We ran r2SCAN ΔSCF on a Ga atom (with a share of the trapped electrons; neighbours O at 1.88, 1.89 and 1.95 Å; nearest metal Zn at 2.46 Å; 1.91 Å from the defect) at an O vacancy (charge 0; the missing O was bonded to 1 Ga and 3 Zn; nearest metals Zn at 1.2 Å, Ga at 1.9 Å, Zn at 2.3 Å, Zn at 2.6 Å and Zn at 3.6 Å) in amorphous multicomponent oxide with In, Ga and Zn cations in a mole ratio of 2:1:2 (remark: not checked against measurements; a learned potential made the glass) and found that its Ga 2p core-level binding energy shift relative to the Ga average in the defect-free film is -0.74 eV. When vacancy-compensated Sc-doped Pca2₁ Hf₀.₅Zr₀.₅O₂, Sc on 12.5% of cation sites and vacancies on 3.12% of O sites ((111) thin film, in-plane biaxial strain +2%, one Hf₁₄Zr₁₄Sc₄O₆₂ quasirandom supercell, homogeneous ferroelectric switching with the path passing through the tetragonal polymorph) is calculated with HSE06 on r2SCAN+rVV10 geometries (remark: not checked against measurements; the polar phase is strongly distorted), the switching barrier Eb is 14.5 meV per formula unit. When a Pd_Al center in aluminum nitride (AlN) (charge -1, spin 1, about Cs symmetry, nucleus: Al with 4 N at 1.84 to 1.90 Å, 3.17 Å from the atom with the most spin, mean of 2 alike) is calculated with DFT-HSE06 (remark: the isotropic part lacks core polarization), the isotropic ²⁷Al HFCC is -5.18 MHz and the ²⁷Al anisotropic hyperfine constant b (A∥ = a + 2b) is 0.37 MHz. When an Agᵢ center in paraguanajuatite (bismuth selenide) is calculated with DD-RSH-CAM (remark: a lower state may be missing; this method missed its lab check), the highest thermodynamically stable charge state is 1 e and the lowest stable charge state is 0.00 e. We ran rev-vdW-DF2//r2SCAN+rVV10 on the reaction H(g) + Br* → HBr(g) (abstraction by a radical) at a surface Si atom on Si(111)-Br surface (1.15 nm² slab cell) (remark: not checked against measurements; its electronic state is in doubt) and found that its reactant adsorption energy (negative if bound) is -0.67 eV. We ran RPBE//r2SCAN+rVV10 on the ligand transfer F* + Hacac → acac* + HF, which hands acac to a top Ga atom (originally bonded to 5 F) on a-GaF₃ (lateral cell area of 1.39 nm²) (remark: not checked against measurements; one site of one small amorphous model) and found that its reactant adsorption energy before reaction (negative means binding) is -0.31 eV and its reaction energy with the surface in its lowest-energy configuration found, separated reactants to separated products is -0.29 eV. We ran optB86b-vdW on r2SCAN geometries on molybdenum diffusion by exchange with a vacancy in tetragonal Al₃Ru₂ (I4/mmm) (Al-site substitutional–vacancy pair, vacancy also on the Al site) (remark: the same calculation in r2SCAN missed its lab check) and found that its activation energy for diffusion with a frozen-in vacancy concentration is 0.78 eV. When GaEt3 adsorbed on bare rutile TiO2(110) (molecular adsorption, coverage 0.87 nm⁻²) is calculated with HSE06-D3//r2SCAN+rVV10 (remark: not checked against measurements; depends on the slab's thickness; at best metastable, as a reacted form is lower in r2SCAN+rVV10), the adsorption energy, defined as E(adsorbate/surface) − E(surface) − E(free adsorbate) is -1.50 eV. When an adlayer of NO on Al-terminated D023-ZrAl3(110) (1.47 nm² cell) is calculated with rev-vdW-DF2 (remark: not checked against measurements; at best metastable in rev-vdW-DF2), the mean adsorption energy per adsorbate at 0.7 per nm² (negative values mean binding) is -3.22 eV and the mean adsorption energy per adsorbate at 2.7 per nm² (negative values mean binding) is -3.07 eV. When vanadium on Mo's site beside O on Se's site in free-standing monolayer 2H-MoSe2 is calculated with DFT-HSE06, the stable defect charge q (EF = midgap) is -1 e, the q_max (stable charge states) is 0.00 e and the most negative stable charge state is -1 e. When the gas-phase reaction cyclo[CH2CH2CHCHCHCHCHCH] → cyclo[CH2CHCHCHCHCHCHCH] + H is calculated with CCSD(T)//PBE0-D3(BJ), the reaction enthalpy at 298 K is 248.2 kJ mol⁻¹. We ran DD-PBE0 on HSE06 geometries on the Zn_Ga–S_O center in monoclinic gallium oxide (charge 0, spin 1/2, on the Ga site with 4 O at a mean 1.84 Å and the O site with 3 Ga at a mean 1.91 Å, about Cs symmetry, nucleus: O with 3 Ga at 1.84 to 1.95 Å, 2.89 Å from the atom with the most spin, mean of 2 alike) (remark: this charge is never the stable one) and found that its isotropic ¹⁷O hyperfine constant A_iso is -13.9 MHz, its anisotropic ¹⁷O hyperfine coupling constant b (A∥ = a + 2b) is -7.08 MHz, its CQ(¹⁷O) is 5.25 MHz and its atomic spin population (Voronoi partitioning) is 0.041 electrons. When H₃O⁺-assisted hydrolysis of SiF₃–OSiH₃ (a cluster mimicking SiO₂) at the Si–O bond in water (explicit solvation by 2 further H2O, 1 mol dm⁻³ etchant, by an associative mechanism) is calculated with PBE0-D3(BJ)/SMD//B3LYP-D4 (remark: this method missed its lab check; probably too high, as the hydronium must stay beside the bond), the ΔGRC relative to isolated reactants (T = 25 °C) is 30.0 kJ mol⁻¹, the Gibbs free energy at 25 °C of adduct intermediate Int1 referenced to the infinitely separated reactants is 59.6 kJ mol⁻¹, the free energy of the second transition state (2 hydrogen transfers) with respect to the isolated reactants at 25 °C is 66.9 kJ mol⁻¹, the Gibbs free energy of the second intermediate (adduct) relative to the separated reactants at 25 °C is 65.2 kJ mol⁻¹ and the ΔGPC relative to isolated reactants (T = 25 °C) is 45.1 kJ mol⁻¹. We ran DFT-HSE06 on the Li_Mg–B_Mg center in magnesium oxide (MgO) (charge +1, spin 1/2, about Cs symmetry, nucleus: O with 5 Mg at 2.01 to 2.06 Å, 3.07 Å from the atom with the most spin, mean of 2 alike) (remark: HSE06, which gave the structure, may spread the hole too far) and found that its principal component of A(¹⁷O) with the smallest absolute value is 2.59 MHz, its oxygen-17 hyperfine interaction tensor eigenvalue with the middle absolute value is 2.61 MHz, its principal component of A(¹⁷O) with the largest absolute value is -15.6 MHz and its core contribution to the ¹⁷O Fermi contact term is 4.95 MHz. We ran LDA on r2SCAN+rVV10 geometries on a shorted capacitor of polar (Pca21) Hf0.5Zr0.5O2 (001) between Mo(110) electrodes (8 cation planes thick, ordered alloy, bcc Mo strained to fit the film, abrupt single-domain model, polarization counted from cubic fluorite, with Al in place of all the outermost cations and 1/2 O removed for each outermost cation at its top interface, polarized toward the top interface) (remark: not checked against measurements) and found that its out-of-plane E-field in the film (negative if depolarizing) is -2.6 MV/cm. When an O atom (bonded to 1 Al at 1.81 Å and 2 Hf at 2.16 to 2.33 Å; bonded to the added Al; 1.9 Å into the monoclinic HfO2 from the interface) at an O vacancy with 2 Al in place of 2 Hf beside it (charge 0; 1.3 Å into the monoclinic HfO2 from the interface) in a stack of monoclinic HfO₂(001)/amorphous SiO₂ stack is calculated with HSE06 ΔSCF (remark: atoms' shifts narrowly missed their lab check; one small model of the interface), the O 1s core-electron binding energy (CEBE) minus its mean inside the monoclinic HfO₂ without the defect is -0.45 eV.